Computed values

BaOsCoO6 (P312, no. 149), neutral H_i, supercell size: 27 atoms
functional: r2SCAN+rVV10
total magnetic moment per cell: 4 Bohr magnetons
largest local spin magnetic moment μ_spin: 0.907 Bohr magnetons

RbMgIrCl6 (P312, no. 149), neutral Rb_i, supercell size: 27 atoms
functional: PBEsol
total magnetic moment per cell: 1 Bohr magnetons
largest local spin magnetic moment μ_spin: 0.193 Bohr magnetons

FeGa5 (I4/mcm), Co substituting for Fe, 1 in 8
functional: BEEF-vdW
remark: doubtful
total magnetic moment per cell: 7.601 Bohr magnetons

RuPt6Pd (P4/mmm, no. 123), Co_Pd, site fraction 1/4
functional: HISS
remark: doubtful
total magnetic moment per cell: 11.79 Bohr magnetons

ordered AgInS1.5Te0.5 (C2, no. 5), As_Te, 12.5% As doping
functional: PBEsol
remark: doubtful: the moment doesn't fit the electron count, so bands are partly filled on this k-mesh
total magnetic moment per cell: 0.750 Bohr magnetons
largest local spin magnetic moment μ_spin: 0.187 Bohr magnetons

wurtzite cadmium(II) selenide (P63mc, no. 186), Pd_Cd, site fraction 1/18
functional: AM05
total magnetic moment per cell: 1.995 Bohr magnetons
largest local spin magnetic moment μ_spin: 0.726 Bohr magnetons

Li2O (P42/mnm), P substituting for O, 1 in 8
functional: r2SCAN
total magnetic moment per cell: 1 Bohr magnetons
largest local spin magnetic moment μ_spin: 0.433 Bohr magnetons

Ga5Al3P8 (Pm), neutral P vacancy (site 3 of 8), 32-atom cell
functional: PBEsol+D3
remark: doubtful
total magnetic moment per cell: 0.327 Bohr magnetons
largest local spin magnetic moment μ_spin: 0.033 Bohr magnetons

ordered In0.875Ga0.125Se (P3m1, no. 156), neutral In_Se (site 7 of 8), supercell size: 48 atoms
functional: EV93
remark: doubtful
total magnetic moment per cell: 0.375 Bohr magnetons
largest local spin magnetic moment μ_spin: 0.024 Bohr magnetons

ordered AlP0.6Sb0.4 (Imm2, no. 44), neutral Al_P (site 2 of 2), supercell size: 50 atoms
functional: AM05
remark: doubtful: the moment doesn't fit the electron count, so bands are partly filled on this k-mesh
total magnetic moment per cell: 0.515 Bohr magnetons
largest local spin magnetic moment μ_spin: 0.048 Bohr magnetons

PdSnSe3 (C2/m, no. 12), neutral V_Pd, supercell size: 30 atoms
functional: LDA
remark: doubtful: the moment doesn't fit the electron count, so bands are partly filled on this k-mesh
total magnetic moment per cell: 1.407 Bohr magnetons
largest local spin magnetic moment μ_spin: 0.169 Bohr magnetons

palmierite-type Ba3Nb2O8 (R-3m), Ge substituting for Nb, 1 in 4
functional: MGGAC
total magnetic moment per cell: 1.02 Bohr magnetons
largest local spin magnetic moment μ_spin: 0.329 Bohr magnetons

tetragonal Ru2Ge3, Mo_Ge (5-fold site), 4.17% Mo doping
functional: TPSS
total magnetic moment per cell: 2 Bohr magnetons
largest local spin magnetic moment μ_spin: 1.052 Bohr magnetons

Pb3CdSe3Te (R3m, no. 160), neutral Pb_Te, supercell size: 32 atoms
functional: PBEsol+SOC
total magnetic moment per cell: 0.034 Bohr magnetons
largest local spin magnetic moment μ_spin: 0.000 Bohr magnetons

BaCu3O4 (Cmmm, no. 65), Si_Cu (site 1 of 2), site fraction 1/12
functional: r2SCAN+rVV10
remark: doubtful: the moment doesn't fit the electron count, so bands are partly filled on this k-mesh
total magnetic moment per cell: 3.393 Bohr magnetons
largest local spin magnetic moment μ_spin: 0.523 Bohr magnetons

Ag3TeSe3Br (R3m, no. 160), As_Se, site fraction 1/12
functional: TM
total magnetic moment per cell: 0.997 Bohr magnetons
largest local spin magnetic moment μ_spin: 0.246 Bohr magnetons